Calculated properties

Pt2Cu3Al5 (P4/mmm), +3.6% uniaxial strain along [110] / MS2 / density of states within about 0.2 eV of the Fermi level: 0.274 states/eV per atom
TaV3Cu2 (P-1) / PBEsol / density of states within about 0.4 eV of the Fermi level: 0.883 states/eV per atom / energy relative to the Amm2 order: 2.804 meV/atom
rhombohedral CdLa₂NiO₆ (R3), ordered R3 structure with 71% unlike-atom pairs / r2SCAN / density: 6.794 g/cm³ / mean distance to the nearest neighbour: 2.023 Å
tetragonal Ge₂LuMnRu (I-4m2) / MACE-MPA-0 (machine-learned potential) / lowest optical phonon at the zone centre (negative if imaginary): 41.96 cm⁻¹
orthorhombic Mn₂NiTa₃ (Cmmm) / MACE-MPA-0 (machine-learned potential) (remark: without LO-TO splitting) / top optical phonon: 222 cm⁻¹
CuAu-type NiPt, under biaxial strain of +2.4% in the (100) plane / LDA / net moment: 0.34 μB per atom [experiment: unstrained NiPt (disordered, Fm-3m): saturation moment per atom 0.25 μB (disordered, vibrating sample magnetometer)]
Ca4Ag3Ge (R-3m), -1.6% uniaxial strain along [11-20] / r2SCAN / lattice constant c: 25.73 Å / density: 4.727 g/cm³ / mean distance to the nearest neighbour: 3.102 Å / shortest distance from Ge to its first shell of neighbours: 3.114 Å / longest distance from Ge to its first shell of neighbours: 3.155 Å / mean transverse strain: 0.439 %
orthorhombic BiO₂SbSe (Cmmm), under biaxial strain of -2.25% in the (001) plane / PBEsol / volume: 16.8 Å³ per atom